First-principles data

| formula | symmetry | system | functional | result |
|---|---|---|---|---|
| Sn₂SSe₃ | #11 | nanosheet, 2L | PBEsol+D3(BJ) | directionally averaged hole effective mass (harmonic mean) 0.356 m₀ |
| Hf₂SiGeO₈ | #71 | - | PBEsol | directionally averaged hole effective mass (harmonic mean) 1.613 m₀; mixing energy relative to HfSiO₄ and HfGeO₄ in the Cmmm structure 0.127 meV/atom |
| Ge₂SSe | #11 | - | PBEsol | directionally averaged hole effective mass (harmonic mean) 0.558 m₀ |
| K4Br3Cl | Im-3m | - | r2SCAN+D4 | directionally averaged hole effective mass (harmonic mean) 1.095 m₀; mixing energy relative to KCl and KBr in the Pm3̄m structure 7.298 meV/atom |